Simulation summary

With DFT-PBEsol, we obtain for Cd3Pt4In [I4/mmm] a density of electronic states g(E) within roughly 0.2 eV on either side of the Fermi level of 0.260 states/eV per atom.

Calculations on MoAs₂ [#227] with PBEsol+DMFT yield a maximum long-time d-shell magnetic moment in the paramagnetic phase of 0.159 μB, a max. d-shell μ_inst of 1.766 μB and a ratio of the quasiparticle effective mass to the band mass of 1.092.

With DFT (r2SCAN), we obtain for Ba₄Sn₃GeO₁₂ [#1] a one-third of the trace of the high-frequency dielectric tensor of 3.335 and a long-wavelength index of refraction (isotropic average) of 1.826.

With MGGAC, we obtain for Ta₆Te₃S [#38] (uniaxial strain ε = -2% along [010]) a density of electronic states g(E) within roughly 0.2 eV on either side of the Fermi level of 0.558 states/eV per atom.

With r2SCAN+D4, we obtain for BaMgTeSe [#6] a static k value of 15.0.

With DFT (r2SCAN), we obtain for TaCuSn [P63/mmc] a wavenumber of the lowest-lying optical phonon at the Brillouin zone centre (negative if imaginary) of 74.09 1/cm.

With MACE-MPA-0 (machine-learned potential), we obtain for CaSnP₂O₈ [#12] a volume of 13.3 Å3/atom.

Measurements on Re (P63/mmc) find a bulk modulus of 372 GPa (300 K). With DFT (r2SCAN), we obtain for hcp Re [#194] a bulk modulus B0 of 396 GPa.